Crystal; Functional; Remark; Log10 of the high-pressure rate constant in s⁻¹ (200 °C); Log10 of the high-pressure rate constant in s⁻¹ (300 °C); Log10 of the high-pressure rate constant in s⁻¹ (400 °C)
gas-phase reaction AlH2(iPr) → AlH3 + propene; transition-state theory on ωB97M(2)//PBE0-D3(BJ); not checked against measurements; -0.9; 1.5; 3.2
gas-phase reaction Si(OMe)3(OiPr) → SiH(OMe)3 + Me2CO; transition-state theory on ωB97M-V//PBE0-D3(BJ); not checked against measurements; -19.6; -13.9; -9.8
gas-phase reaction GaH2Ph → GaH + C6H6; transition-state theory on PBE0-D3(BJ); not checked against measurements; -14.4; -9.5; -6.0
gas-phase reaction BH2Br → BH + HBr; transition-state theory on PBE0-D3(BJ); "not checked against measurements; the saddle lies below the separated products"; -33.2; -24.7; -18.7